Calculated properties

When an O vacancy with added 2 H near the interface of amorphous HfO2 on amorphous In3GaZn2O8 (6.4 Å into the amorphous In3GaZn2O8 from interface 1) is calculated with r²SCAN (remark: one site in one model; one charge is only metastable; the glass itself may hold the carrier; the passivant doesn't stay bonded at the defect; the same calculation in HSE06 missed its lab check), the E(+4/+2) − EV, with EV of amorphous In3GaZn2O8 is 1.57 eV.